La2PdAl2 in C2/m, Ni substituting for Al (4-fold site), 1 in 12 by DFT (PBEsol) => energy of substitution 0.70 eV
α-PbO2-type GeO2, palladium replacing germanium, site fraction 1/8 by WC (remark: doubtful: it includes the strain energy of another functional's geometry) => energy of substitution 4.21 eV